DFT results

When In$_{2}$GaBN$_{4}$ (space group Cm, no. 8) is calculated with HSE06@PBE, the theoretical electronic band gap is 1.3 eV.
When the aluminum niobium oxide AlNbO$_{4}$ (space group Cmmm, no. 65) (+2% axial strain in the [001] direction) is calculated with HSE06@PBE, the theoretical lowest direct bandgap is 3.568 eV.
We ran r²SCAN on the hafnium zirconium molybdenum nitride HfZrMo$_{2}$N$_{4}$ (space group P-6m2, no. 187) ((0001) biaxial strain, ε = +2%) (remark: doubtful: the average over energy may be far from the value at the Fermi level itself, and can even change the other way) and found that its density of states N(E) averaged over approximately E$_{F}$ ± 0.4 eV is 0.278 states/eV per atom.
When GeSiC (space group P3m1, no. 156) is calculated with GGA-PBEsol, the volume per atom is 14 A^3/atom.
When the ruthenium manganese nitride RuMn$_{3}$N (space group C2, no. 5) is calculated with GGA-PBE (remark: not the ground state; doubtful), the E$_{f}$ is 0.1 eV per atom.
We ran GGA-PBEsol on SnSiC2 (space group P63mc) and found that its a-axis lattice constant is 3.320 angstrom, its unit cell dimension c is 10.92 angstrom, its crystal density is 5.439 g cm⁻³, its average nearest-neighbour interatomic distance is 1.951 angstrom, its smallest first-neighbour distance of tin is 2.096 angstrom and its maximum first-shell bond length around tin is 2.194 angstrom.
We ran HSE on LaKNBr (space group R3m, no. 160) ((11-20) biaxial strain, ε = +0.8%) and found that its theoretical lowest direct bandgap is 3.650 eV.
We ran MACE-MPA-0 (machine-learned potential) on Ti$_{2}$SiGe$_{3}$ (space group C222, no. 21) and found that its E$_{f}$ is -0.4 eV per atom.
When the tantalum tungsten silicide Ta$_{3}$WSi$_{2}$ (space group C2, no. 5) is calculated with r²SCAN, the a-axis lattice constant is 7.919 angstrom, the unit-cell edge length b is 6.106 angstrom, the unit cell dimension c is 7.911 angstrom, the crystal density is 13.85 g cm⁻³, the average nearest-neighbour interatomic distance is 2.565 angstrom and the β (conventional cell) is 101.0 °.
When BiSbS3 (space group C2) (+1% biaxial strain in the (001) plane) is calculated with GGA-PBEsol, the a-axis lattice constant is 10.01 angstrom, the unit-cell edge length b is 7.519 angstrom, the unit cell dimension c is 6.885 angstrom, the crystal density is 5.722 g cm⁻³, the average nearest-neighbour interatomic distance is 2.561 angstrom and the smallest first-neighbour distance of bismuth is 2.627 angstrom.
When 2H-SiGe is calculated with GW (G0W0@PBEsol), the theoretical electronic band gap is 0.9 eV. In experiments on Si0.5Ge0.5 (alloy, amorphous), the optical gap is 1.45 eV (film, hydrogenated a-Si,Ge:H, about 50 at.% Ge, glow discharge, Tauc plot).
We ran GGA-PBE on hexagonal YPdAl (space group P-62m) (-2% biaxial strain in the (11-20) plane) and found that its density of states N(E) averaged over approximately E$_{F}$ ± 0.2 eV is 0.709 states/eV per atom, its strain energy is 6.766 meV per atom and its mean in-plane stress σ$_{∥}$ (positive = tensile) is -2.738 GPa.
When In3Al2As5 (space group Cm) is calculated with MACE-MPA-0+D3(BJ) (machine-learned potential), the E$_{f}$ is -0.3 eV per atom.
When the lead tin telluride Pb$_{3}$SnTe$_{4}$ (space group P4/mmm, no. 123) is calculated with GGA-PBE, the crystal density is 7.453 g cm⁻³, the average nearest-neighbour interatomic distance is 3.249 angstrom, the a-axis lattice constant is 4.614 angstrom, the unit cell dimension c is 13.09 angstrom and the mean distance between the tellurium site and the 6 closest atoms is 3.266 angstrom.
We ran HSE06+D3(BJ) on a two-dimensional structure of GeSnI$_{4}$ (isotropic in-plane strain of +0.75%) and found that its theoretical electronic band gap is 2.5 eV.
We ran PBE+D3(BJ) on Sn$_{3}$SSe$_{5}$ (space group P3m1, no. 156) (-3% axial strain in the [0001] direction) and found that its strain energy is 2.368 meV per atom and its uniaxial stress (tension positive) is -0.918 GPa.